Computed values

Compound; Space group; Theory; Result
K3LiCd2H8; P-3m1; r²SCAN; "electric field gradient Vzz at Li -0.033 ×10²¹ V/m²; EFG asymmetry (Li) 0.00; Li quadrupolar coupling magnitude 0.032 MHz; Li NQR frequency ν_NQR (highest line) 0.016 MHz; electric field gradient Vzz at Cd -9.12 ×10²¹ V/m²; EFG asymmetry (Cd) 0.00"
C7H5Cl2FN2O3; P-1; r2SCAN+rVV10; K0 15 GPa
rhombohedral K3AgSe2; R-3c, #167; r2SCAN+rVV10; "average partial charge on potassium by Bader partitioning 0.79 e; average partial charge on silver by Bader partitioning -0.01 e; average partial charge on selenium by Bader partitioning -1.18 e"
monoclinic KBeInCl4; P21/m, #11; r2SCAN+rVV10; energy offset between the first and second valence bands 0.00 eV
orthorhombic LaRh2As; Cmcm, #63; r²SCAN; resistivity–mean free path product along the worst axis 39.2 ×10⁻¹⁶ Ω m²
tetragonal Cs2KNbPo4; I-42m, #121; r2SCAN+rVV10; "electron effective mass mn* (density of states) 0.85 m0; conduction band effective density of states Nc at 300 K 2e+19 cm⁻³; energy separation to the next conduction band 0.05 eV; effective mass (holes) 0.84 m0; hole DOS effective mass 1.4 m0; effective density of states in the valence band at 300 K 4.2e+19 cm⁻³"
hexagonal NpIr3B2; P6/mmm, #191; r²SCAN; magnetization M 0.64 Bohr magnetons per atom
antifluorite Rb2Se; Fm-3m, #225; r2SCAN+rVV10; "average partial charge on rubidium by Bader partitioning 0.76 e; average partial charge on selenium by Bader partitioning -1.52 e"
tetragonal VPd6Cu; P4/mmm, #123; r²SCAN; atomic volume 14.3 Å³/atom
orthorhombic Y2MnS4; Cmc21, #36; r²SCAN; atomic volume 21.6 Å³/atom
orthorhombic Sr2PtGe3; Fmmm, #69; r²SCAN; "Sr 4d partial density of states at the Fermi level per eV per Sr atom 0.29; Pt 5d partial density of states at the Fermi level per eV per Pt atom 0.26; Ge 4s partial density of states at the Fermi level per eV per Ge atom 0.011; Ge 4p partial density of states at the Fermi level per eV per Ge atom 0.33"
monoclinic LiLa2Te4; P21/m, #11; r2SCAN+rVV10; centre of gravity of the occupied Te 5p states with respect to the Fermi energy -2.98 eV
orthorhombic RbGdMnO3; Cmcm, #63; r2SCAN+U shifted to the HSE06 gap; "long-wavelength index of refraction 1.85; ε∞ 3.42; optical constant n at 589 nm 1.90; long-wavelength birefringence 0.097; birefringence at 589 nm 0.107; Abbe no. 24"
Rb3V2Br9; P63/mmc; r2SCAN+U+rVV10; "m* of holes parallel to the (001) plane 4.1 m0; effective hole mass along the crystallographic c axis 3.1 m0"
tetragonal Y2Pd3CuAl4; P-4m2, #115; r²SCAN; "interband ε2 at 3 eV 4.4; interband ε2 at 5 eV 7.6"
cubic Ni3Ga7; Im-3m, #229; r²SCAN; "interband ε2 at 0.5 eV 35; interband ε2 at 0.75 eV 33; interband ε2 at 1 eV 39; interband ε2 at 1.25 eV 33; interband ε2 at 1.5 eV 29; interband ε2 at 2 eV 29"